Within DFT-r2SCAN, an O atom (bonded to 3 In; 3.14 Å from the defect) at interstitial H (charge -1; as a hydroxyl; nearest metals In at 2.7 Å, In at 2.9 Å, In at 2.9 Å, In at 3.0 Å and In at 3.2 Å) in amorphous In2O3 (remark: not checked against measurements; a learned potential made the glass; the structure isn't a minimum in HSE06; it may ionize in a larger cell; metals trap two of the electrons, and in HSE06 such forms are almost never as stable as charge +1; includes a lasting rearrangement of the glass; without the cell's charged background, about 0.2 eV higher per unit of positive charge; with the core hole its sign may differ) is found to have an initial-state O 1s binding-energy shift (relative to its element's mean in the defect-free film) of -0.12 eV and an initial-state O 1s binding-energy shift (relative to the same atom without the defect) of 0.03 eV.

An O atom (bonded to 2 Ga and 1 Zn; 3.34 Å from the defect) at an O vacancy (charge 0; the missing O was bonded to 2 Ga and 1 Zn; nearest metals Ga at 1.4 Å, Ga at 1.6 Å, Zn at 2.2 Å, Ga at 3.3 Å and In at 3.3 Å) in amorphous InGaZnO4 of low density (5.24 g/cm³) was studied in DFT-r2SCAN (remark: not checked against measurements; a learned potential made the glass; with the core hole its sign may differ), where its initial-state O 1s binding-energy shift (relative to its element's mean in the defect-free film) equals 0.30 eV and its initial-state O 1s binding-energy shift (relative to the same atom without the defect) equals -0.01 eV.

An O atom (bonded to 2 In and 2 Zn; 3.90 Å from the defect) at interstitial H (charge +1; as a hydroxyl; nearest metals Zn at 2.4 Å, Zn at 2.6 Å, Zn at 2.6 Å, Zn at 2.6 Å and Zn at 2.7 Å) in amorphous In-Zn mixed oxide with a molar In-to-Zn ratio of 1:2 was studied in DFT-r2SCAN (remark: not checked against measurements; a learned potential made the glass; the structure isn't a minimum in HSE06; without the cell's charged background, about 0.2 eV higher per unit of positive charge; with the core hole its sign may differ), where its initial-state O 1s binding-energy shift (relative to its element's mean in the defect-free film) equals 0.03 eV and its initial-state O 1s binding-energy shift (relative to the same atom without the defect) equals -0.01 eV.

An O atom (bonded to 3 In and 1 Zn; 3.76 Å from the defect) at interstitial H (charge +1; as a hydroxyl; nearest metals In at 2.6 Å, In at 2.7 Å, Zn at 2.7 Å, Zn at 2.8 Å and Zn at 3.0 Å) in amorphous oxide with a metal composition of In:Ga:Zn = 2:1:2 was studied in DFT-r2SCAN (remark: not checked against measurements; a learned potential made the glass; without the cell's charged background, about 0.2 eV higher per unit of positive charge; with the core hole its sign may differ), where its initial-state O 1s binding-energy shift (relative to its element's mean in the defect-free film) equals 0.44 eV and its initial-state O 1s binding-energy shift (relative to the same atom without the defect) equals 0.28 eV.

Within DFT-r2SCAN, an O atom (bonded to 2 Ga and 1 Zn; 3.05 Å from the defect) at an O vacancy (charge +2; the missing O was bonded to 1 In and 2 Ga; nearest metals Ga at 2.3 Å, In at 2.3 Å, Ga at 2.8 Å, Ga at 3.2 Å and Ga at 3.2 Å) in amorphous oxide with a metal composition of In:Ga:Zn = 1:3:2 (remark: not checked against measurements; a learned potential made the glass; without the cell's charged background, about 0.2 eV higher per unit of positive charge; with the core hole its sign may differ) is found to have an initial-state O 1s binding-energy shift (relative to its element's mean in the defect-free film) of 0.14 eV and an initial-state O 1s binding-energy shift (relative to the same atom without the defect) of -0.17 eV.

Within DFT-r2SCAN, an O atom (neighbours Zn at 1.93 Å (which has 4 O), Zn at 1.96 Å (5 O), In at 2.12 Å (5 O), Zn at 2.32 Å (5 O)) in amorphous oxide with a metal composition of In:Ga:Zn = 4:2:3 (quenched, defect-free, sample ID 4) (remark: not checked against measurements; a learned potential made the glass) is found to have an initial-state O 1s binding-energy shift (relative to its element's mean in the defect-free film) of -0.54 eV.

An O atom (bonded to 1 Ga and 3 Zn; 3.26 Å from the defect) at an O vacancy holding one H (charge +1; as H on metal; the missing O was bonded to 2 Ga and 2 Zn; nearest metals Ga at 1.7 Å, Zn at 2.5 Å, Zn at 2.7 Å, Zn at 3.4 Å and Ga at 3.6 Å) in amorphous Ga-Zn oxide (Ga:Zn = 1:2) was studied in DFT-r2SCAN (remark: not checked against measurements; a learned potential made the glass; includes a lasting rearrangement of the glass; without the cell's charged background, about 0.2 eV higher per unit of positive charge; with the core hole its sign may differ), where its initial-state O 1s binding-energy shift (relative to its element's mean in the defect-free film) equals 0.35 eV and its initial-state O 1s binding-energy shift (relative to the same atom without the defect) equals -0.10 eV.

Within DFT-r2SCAN, an O atom (bonded to 1 In and 2 Ga; 2.70 Å from the defect) at interstitial H (charge -1; as a hydroxyl; nearest metals Ga at 2.3 Å, In at 2.6 Å, In at 2.7 Å, Ga at 2.7 Å and In at 2.9 Å) in amorphous In-Ga-Zn oxide (In:Ga:Zn = 2:2:1) (remark: not checked against measurements; a learned potential made the glass; the structure isn't a minimum in HSE06; metals trap two of the electrons, and in HSE06 such forms are almost never as stable as charge +1; without the cell's charged background, about 0.2 eV higher per unit of positive charge; with the core hole its sign may differ) is found to have an initial-state O 1s binding-energy shift (relative to its element's mean in the defect-free film) of 0.07 eV and an initial-state O 1s binding-energy shift (relative to the same atom without the defect) of 0.08 eV.

Within DFT-r2SCAN, an O atom (bonded to 3 In; 3.42 Å from the defect) at interstitial H (charge +1; as a hydroxyl; nearest metals Ga at 2.4 Å, In at 2.6 Å, In at 2.9 Å, In at 3.1 Å and In at 3.3 Å) in amorphous oxide with a metal composition of In:Ga:Zn = 10:1:1 (remark: not checked against measurements; a learned potential made the glass; includes a lasting rearrangement of the glass; without the cell's charged background, about 0.2 eV higher per unit of positive charge; with the core hole its sign may differ) is found to have an initial-state O 1s binding-energy shift (relative to its element's mean in the defect-free film) of -0.40 eV and an initial-state O 1s binding-energy shift (relative to the same atom without the defect) of -0.05 eV.

Within DFT-r2SCAN, an O atom (bonded to 3 In and 1 Ga; 3.45 Å from the defect) at an O vacancy holding two H (charge +2; as one H on metal and a hydroxyl; the missing O was bonded to 2 In and 2 Zn; nearest metals Zn at 1.9 Å, In at 2.2 Å, In at 2.2 Å, Zn at 2.6 Å and Zn at 3.5 Å) in amorphous oxide with a metal composition of In:Ga:Zn = 2:1:1 (remark: not checked against measurements; a learned potential made the glass; without the cell's charged background, about 0.2 eV higher per unit of positive charge; with the core hole its sign may differ) is found to have an initial-state O 1s binding-energy shift (relative to its element's mean in the defect-free film) of 0.69 eV and an initial-state O 1s binding-energy shift (relative to the same atom without the defect) of 0.26 eV.

An O atom (of a hydroxyl; neighbours Ga at 2.15 Å (which has 5 O), In at 2.16 Å (5 O); H at 0.967 Å; 0.97 Å from the defect) at interstitial H (charge +1; as a hydroxyl; nearest metals Ga at 2.6 Å, In at 2.6 Å, In at 2.6 Å, In at 3.0 Å and Zn at 3.2 Å) in amorphous oxide with a metal composition of In:Ga:Zn = 3:1:1 was studied in DFT-r2SCAN (remark: not checked against measurements; a learned potential made the glass; without the cell's charged background, about 0.2 eV higher per unit of positive charge; with the core hole its sign may differ), where its initial-state O 1s binding-energy shift (relative to its element's mean in the defect-free film) equals 1.18 eV and its initial-state O 1s binding-energy shift (relative to the same atom without the defect) equals 1.22 eV.

An O atom (bonded to 4 In; 3.67 Å from the defect) at interstitial H (charge -1; as a hydroxyl; nearest metals Zn at 2.4 Å, Zn at 2.5 Å, In at 2.5 Å, Zn at 2.5 Å and In at 2.9 Å) in amorphous oxide with a metal composition of In:Ga:Zn = 5:1:6 was studied in DFT-r2SCAN (remark: not checked against measurements; a learned potential made the glass; metals trap two of the electrons, and in HSE06 such forms are almost never as stable as charge +1; includes a lasting rearrangement of the glass; without the cell's charged background, about 0.2 eV higher per unit of positive charge; with the core hole its sign may differ), where its initial-state O 1s binding-energy shift (relative to its element's mean in the defect-free film) equals -0.03 eV and its initial-state O 1s binding-energy shift (relative to the same atom without the defect) equals -0.32 eV.